r2SCAN+rVV10 predicts that the reaction Sn* + 4 Htfac(g) → Sn vacancy holding 4 H + Sn(tfac)4(g) (tfac = trifluoroacetylacetonate) at a top Sn atom (originally bonded to 5 O) on clean (110) facet of rutile-structured SnO<sub>2</sub> (simulation cell with a 1.29 nm² cross-section parallel to the surface) (remark: this method missed its lab check on which materials etch; sensitive to the slab's thickness) has an energy change of the overall reaction per etched atom of -1.77 eV.
rev-vdW-DF2//r2SCAN+rVV10 predicts that the reaction Sn* + 4 F* + CH3CN(g) → Sn vacancy + SnF4(CH3CN)(g) at a top Sn atom (originally bonded to 6 F) on SnF<sub>4</sub>(001) slab (simulation cell with a 1.65 nm² cross-section parallel to the surface) (remark: not checked against measurements) has an energy change of the overall reaction per etched atom of 2.56 eV.
HSE06-D3(BJ)//r2SCAN+rVV10 predicts that the reaction Al* + 3 F* + N2H4(g) → Al vacancy + AlF3(N2H4)(g) at a top Al atom (originally bonded to 3 F and 3 O) on α-Al<sub>2</sub>O<sub>3</sub>(0001) slab with a fluorinated surface holding 10.2 F per nm² (surface: rebuilt, cell area: 1.37 nm²) (remark: not checked against measurements; the surface has many rebuilt forms, and lower ones may exist) has an energy change of the overall reaction per etched atom of 2.75 eV.
RPBE//r2SCAN+rVV10 gives the etch reaction TiO2(s) + 4 Htfac(g) → Ti(tfac)4(g) + 2 H2O(g) (tfac = trifluoroacetylacetonate) of bulk TiO2 (I41/amd) (remark: only r2SCAN+rVV10 has a lab check's verdict) an energy change of the overall reaction per etched atom of 1.15 eV.
HSE06-D3(BJ)//r2SCAN+rVV10 predicts that the reaction Hf* + 4 F* + 4 Htfac(g) → Hf vacancy + Hf(tfac)4(g) + 4 HF(g) (tfac = trifluoroacetylacetonate) at a top Hf atom (originally bonded to 6 F; already out on the surface, 6.3 Å from its lattice site) on HfO<sub>2</sub>(-111) (monoclinic, fluorinated surface, 18.3 F/nm²) (surface: rebuilt, cell area: 1.31 nm²) (remark: r2SCAN+rVV10 missed its lab check on which materials etch; the surface has many rebuilt forms, and lower ones may exist; the surface is metastable, as it has a lower form) has an energy change of the overall reaction per etched atom of 2.25 eV.
HSE06-D3(BJ)//r2SCAN+rVV10 predicts that the reaction Zr* + 4 F* + H2(g) → ZrHF3(g) + HF(g) at the added Zr atom (originally bonded to 6 F) on β-ZrF<sub>4</sub>(100) bearing one additional ZrF<sub>4</sub> unit (simulation cell with a 1.54 nm² cross-section parallel to the surface) (remark: r2SCAN+rVV10 missed its lab check on which materials etch) has an energy change of the overall reaction per etched atom of 3.70 eV.
rev-vdW-DF2//r2SCAN+rVV10 gives the etch reaction CaF2(s) + 2 C2H6(g) → Ca(C2H5)2(g) + 2 HF(g) of CaF<sub>2</sub> (bulk) (Fm-3m) (remark: only r2SCAN+rVV10 has a lab check's verdict) an energy change of the overall reaction per etched atom of 9.83 eV.
ωB97M-V//r2SCAN+rVV10 gives the reaction Hf* + 4 F* + 4 iPrOH(g) → Hf vacancy + Hf(OiPr)4(g) + 4 HF(g) at a top Hf atom (originally bonded to 6 F) on HfF<sub>4</sub>(100) slab (simulation cell with a 1.52 nm² cross-section parallel to the surface) (remark: r2SCAN+rVV10 missed its lab check on which materials etch) an energy change of the overall reaction per etched atom of 5.32 eV.
ωB97M-V//r2SCAN+rVV10 gives the reaction Zn* + 2 F* + CH3OH(g) → ZnF(OCH3)(g) + HF(g) at the added Zn atom (originally bonded to 5 F) on ZnF<sub>2</sub>(110) plus one ZnF<sub>2</sub> unit (simulation cell with a 1.65 nm² cross-section parallel to the surface) (remark: r2SCAN+rVV10 missed its lab check on which materials etch) an energy change of the overall reaction per etched atom of 2.79 eV.
r2SCAN+rVV10 predicts that the etch reaction InF3(s) + 2 Hacnac(g) → InF(acnac)2(g) + 2 HF(g) (acnac = 4-iminopent-2-en-2-olate) of InF<sub>3</sub> (bulk) (R-3c) has an energy change of the overall reaction per etched atom of 2.37 eV.
ωB97M-V//r2SCAN+rVV10 predicts that the etch reaction MnCl2(s) + 2 H2(g) → MnH2(g) + 2 HCl(g) of MnCl<sub>2</sub> (bulk) (R-3m) (remark: only r2SCAN+rVV10 has a lab check's verdict) has an energy change of the overall reaction per etched atom of 5.91 eV.
RPBE//r2SCAN+rVV10 predicts that the reaction Cu* + 2 Cl* + HNMe2(g) → Cu vacancy + CuCl(NMe2)(g) + HCl(g) at a top Cu atom (originally bonded to 4 Cl) on CuCl2(001) (1.67 nm² cell) (remark: r2SCAN+rVV10 missed its lab check on which materials etch; a lower magnetic state may exist; its electronic state is in doubt) has an energy change of the overall reaction per etched atom of 1.33 eV.